Computed values

transition-state theory on ωB97M-V//PBE0-D3(BJ) gives the gas-phase reaction TiCpH(NMe2)2 → TiCp(NMe2) + HNMe2 (remark: not checked against measurements; the saddle lies below the separated products; unsure, as CCSD(T) disagrees; the program warned about an electronic state; the products need a change of spin) a log10 of the HPL rate constant k∞ in s⁻¹ at 200 °C of -4.4, a log10 of the HPL rate constant k∞ in s⁻¹ at 300 °C of -1.3 and a log10 of the HPL rate constant k∞ in s⁻¹ at 400 °C of 0.9.
PW6B95-D3(BJ)//ωB97X-D3(BJ) gives the homogeneous gas reaction WCl5 + CH3 → WCl4 + CH3Cl (abstraction route) (remark: the same calculation in ωB97M-V missed its lab check on transition metals' reaction enthalpies; strong spin-orbit coupling is left out) a 298 K reaction enthalpy of -94.0 kJ/mol.
transition-state theory on r²SCAN-D4//PBE0-D3(BJ) gives the gas-phase reaction BH2(NEt2) → BH3 + EtN=CHMe (remark: not checked against measurements; the saddle lies below the separated products) a log10 of the HPL rate constant k∞ in s⁻¹ at 200 °C of -8.0, a log10 of the HPL rate constant k∞ in s⁻¹ at 300 °C of -4.2 and a log10 of the HPL rate constant k∞ in s⁻¹ at 400 °C of -1.5.
dielectric-dependent range-separated hybrid r²SCAN gives an adatom of S on free-standing monolayer WS2 (2H) under 2% biaxial compression a stable charge state at midgap Fermi level of 0.00 e, a highest stable charge state of 0.00 e and a lower end of the range of stable charges of -1 e.
PBE0-D3(BJ)//ωB97X-D3(BJ) predicts that the ionizing collision of an electron with a free WHCl2 molecule producing WCl2 + H⁺ + 2e (remark: not checked against measurements; a ground state's spin is unsure) has a 0 K thermochemical limit for the reaction of 16.52 eV.
r2SCAN gives Ag-vacancy-assisted migration of Ag-site Co in fcc silver (path: the lowest for long-range travel) an activation energy for migration of 0.68 eV.
harmonic transition-state theory on RPBE//rev-vdW-DF2 predicts that the elementary step C2H2_ad → 2 CH_ad on Rh(111) with an I precoverage of 4.0 × 10¹⁴ atoms/cm² (1.01 nm² cell) (remark: only an estimate, as no saddle converged) has a log10 of the rate constant of the forward reaction in s⁻¹ at 200 °C of 7.4, a log10 of the rate constant of the forward reaction in s⁻¹ at 300 °C of 8.3, a log10 of the rate constant of the forward reaction in s⁻¹ at 400 °C of 9.0 and a log10 of the reverse rate constant in s⁻¹ at 300 °C, per site at unit coverages of 4.3.
RPBE//rev-vdW-DF2 gives the cyclo-C(CHCH2)CHCHCHCHCH adsorption structure on Mo(111) (remark: the same calculation in rev-vdW-DF2 missed its lab check on binding energies) a harmonic ΔG_ads at 200 °C, 10 Pa of 0.23 eV, a harmonic ΔG_ads at 300 °C, 10 Pa of 0.54 eV and a harmonic ΔG_ads at 400 °C, 10 Pa of 0.84 eV.
PBE0-D3(BJ)//ωB97X-D3(BJ) predicts that the gas-phase ion-pair formation e⁻ + i-C3F7OCH3 → CH3OCFCF3⁺ + CF3⁻ + e⁻ (parent molecule: heptafluoroisopropyl methyl ether) (remark: not checked against measurements) has a 0 K thermochemical limit for the reaction of 9.52 eV.
RPBE on rescaled r²SCAN geometries gives a suspended 0.55 nm diameter [100]-oriented nanowire of titanium disilicide (TiSi2) (space group Cmcm) (6 atoms per repeat, as Ti2Si4) a density of states at the Fermi level of 0.498 states/(eV atom).
r²SCAN+rVV10//rev-vdW-DF2 predicts that the step in which adsorbed Ir(CH2CHCH2)(CO)3 and adsorbed H react to give adsorbed Ir(CO)3 and adsorbed CH3CHCH2 on Ir(111) (remark: this method puts whole depositions too far uphill; a bond is so stretched that an adsorbate may be little more than its pieces; a ligand is bound by another atom than usual) has a reaction energy at infinite separation of the adsorbed species of 0.09 eV.
ωB97M-V//ωB97X-D3(BJ) predicts that gaseous TeCl (name: tellurium monochloride) has a Te 5p character of the vertically ionized orbital of 88 %, a Cl 3p character of the vertically ionized orbital of 11 % and a r_rms of the orbital vacated on vertical ionisation of 1.7 angstrom.